Computed values

- anhydrite (CaO₄S), In-on-Ca substitution (InCa), substitution level 1/8: r²SCAN substitution energy 6.35 eV
- NbSeTe in P-3m1, sheet, 3 layers: PBE+D3(BJ) (remark: doubtful) work function 5.31 eV
- Al₂As₃Ga₂N in #8: PBE density 4.551 g/cm³, mean distance to the nearest neighbour 2.169 Å, lattice constant a 10.67 Å, lattice constant b 7.686 Å, lattice constant c 7.690 Å, β of the conventional cell 90.15 °
- C₂MoTa in #187, neutral interstitial H atom (Hᵢ), 36-atom host supercell, chemical potentials taken from the elemental phases: PBE formation energy -0.11 eV
- GeMoSi in #107, (100) facet, 6.6 Å thick: PBE surface energy 2.24 J/m2
- Pb₃Se₂Sn₂Te₃ in #44: PBEsol volume 30.5 Å³/atom
- tetragonal O₃SrTi: PBE (remark: doubtful: it includes the strain energy of another functional's geometry) formation energy -3.15 eV/atom [experiment: O3SrTi (Pm-3m): formation enthalpy = -3.477 eV/atom (298 K)]
- CO₂V₂ in #119, atomically thin sheet, 1 ML: PBE+D3(BJ) cleavage energy 0.46 J/m2
- AlCoNi in #156: PBEsol density of states within about 0.4 eV of the Fermi level 1.022 states/eV per atom, spin polarisation near the Fermi level -31.28 %, largest spin moment on one atom 1.063 μB
- K2PtC2 in P-3m1, Co substituting for Pt, 1 in 6: PBE0 (remark: doubtful: the moment doesn't fit the electron count, so bands are partly filled on this k-mesh) calculated widest gap near the Fermi level 1.387 eV, calculated gap between filled and empty levels 0.000 eV, net spin moment of the cell 2.5 μB, largest spin moment on one atom 1.930 μB
- Hf₂Se₆Zr in #162, atomically thin sheet, N = 3 layers: PBE+D3(BJ) electron affinity 5.14 eV
- tsumoite (BiTe), neutral interstitial B atom (Bᵢ), 36-atom supercell: PBE+D3(BJ) largest shift of a host atom 0.419 Å
- InGaAl2N4 in P-42m, neutral F interstitial, 32-atom cell, from the pure elements: revPBE (remark: doubtful: it includes the strain energy of another functional's geometry) formation energy 1.11 eV
- WMoSe4 in Pmma, sheet, 4 layers: PBE+D3(BJ) ionization potential 4.89 eV
- Al₃Cu₂ in #2, neutral interstitial N atom (Nᵢ), supercell of 35 atoms, under copper-rich conditions: PBEsol formation energy -0.78 eV
- Pt in Fm-3m, (001) surface, 3.9 Å film: CHGNet 0.3.0 (machine-learned potential) surface energy 1.31 J/m2 [experiment: Pt (Fm-3m): mean surface energy = 2.28 J/m² (at the melting point)]